Calculated properties

1. reaction SiCl4* → SiCl3* + Cl* on Si-terminated PtSi(011) (axes b < a < c) precovered with 5.1 Cl per nm², A = 1.58 nm²: harmonic transition-state theory on r²SCAN+rVV10//rev-vdW-DF2 (remark: the same calculation in rev-vdW-DF2 missed its lab check on clean surfaces' barriers; the surface itself rearranges; the layer rearranges into a higher form than its reference, and a lower one may exist; the barrier may be too high, as the path starts above the reactants' lowest state) log10 of the reverse rate coefficient in s⁻¹ per surface site at 300 °C, for unit coverages of the reacting species 5.6
2. elementary step Ru(C2H5)Cl(CO)3* + H* → RuCl(CO)3* + C2H6* on Al/Ru-terminated RuAl(110): harmonic transition-state theory on r²SCAN+rVV10//rev-vdW-DF2 (remark: the same calculation in rev-vdW-DF2 missed its lab check on barriers; a ligand is bound by another atom than usual; the energy of spin polarization is rev-vdW-DF2's; may be too high, as its change with spin is borrowed; the slab's lower magnetic state isn't used) log10 of the forward rate constant in s⁻¹ at 200 °C, per site at unit coverages -9.3, log10 of the forward rate constant in s⁻¹ at 300 °C, per site at unit coverages -5.0, log10 of the forward rate constant in s⁻¹ at 400 °C, per site at unit coverages -2.0
3. MoP in P-6m2, dissolved Rh, rich limits set by the pure elements or spontaneous vacancies, ignoring other compounds: PBEsol on r²SCAN geometries (remark: not checked against measurements) equilibrium activation energy for diffusion by the interstitial mechanism, relative to its most stable site (Mo-rich limit) 5.30 eV, equilibrium activation energy for diffusion by the interstitial mechanism, relative to its most stable site (P-rich limit) 6.83 eV
4. lone Zn adatom at a square-microfaceted A step on Os(0001): RPBE (remark: the same calculation in r2SCAN+rVV10 missed its lab check on barriers) terrace hopping barrier, upper terrace 0.068 eV, diffusion barrier for hopping along the lower step edge 0.479 eV, ES barrier for descent by hopping, E_saddle(step) − E_saddle(terrace) -0.098 eV
5. glassy MgSiO3, one Ne atom: PBE0-D3(BJ) on r²SCAN+rVV10 geometries (remark: not checked against measurements; a learned potential made the glass; in some cells counted from a lower form of the glass) E_sol (most stable site, vs. free gas, < 0 if bound, median of 5 cells) 0.08 eV
6. amorphous In-Ga-Zn oxide (In:Ga:Zn = 3:1:1), In atom (bonded to 5 O; to 6 O without the defect; 2.61 Å from the defect) at an O vacancy (charge 0; the missing O was bonded to 4 In; nearest metals In at 1.9 Å, In at 2.3 Å, In at 2.6 Å, In at 2.6 Å and In at 2.8 Å): r²SCAN (remark: not checked against measurements; a learned potential made the glass; it may ionize in a larger cell; with the core hole its sign may differ) initial-state In 1s core-level binding energy shift relative to the In average in the defect-free film 0.21 eV, In 1s binding energy shift in the initial-state approximation, relative to the same atom without the defect 0.06 eV
7. Mo2N in I41/amd, freestanding 0.85 nm (100) film, conduction along [001] at 300 K, 4 atomic planes thick: r²SCAN (remark: not checked against measurements) ballistic conductance per unit width G/W 4.61 G₀/nm, ballistic Landauer conductance per cross-sectional area G/A 0.420 ×10¹⁵ S/m², ballistic conductance per unit area normalised by its bulk value 0.492, bulk-normalized conductivity (CRTA, same τ as bulk) 0.296
8. aqueous oxalic acid attack breaking the Mo-O bond of MoO2(OH)-OMoO2OH (MoO3 cluster model), explicit solvation by 3 further H2O, 1 mol dm⁻³ etchant, mechanism in which the metal first coordinates the new ligand: ωB97M-V/SMD//B3LYP-D4 (remark: this method missed its lab check; includes the metal's uptake of water; the metal may hold too few waters; forms with a further bridge, which can be much lower, were left out) electronic energy change on forming the reactant complex from the isolated reactants -66.2 kJ/mol, Eel(TS1, Mo-O formation) − Eel(separated reactants) -59.2 kJ/mol, first-intermediate electronic energy (after the metal binds a new group other than water, before bond cleavage) referenced to the reactants at infinite separation -88.7 kJ/mol, electronic energy of the second reaction intermediate referenced to the free reactants (before bond cleavage, metal bearing a new non-water ligand) -121.9 kJ/mol, electronic energy of TS3 (Mo-O bond cleavage) relative to the separated reactants -85.6 kJ/mol, E_elec(PC) rel. to isolated reactants -87.4 kJ/mol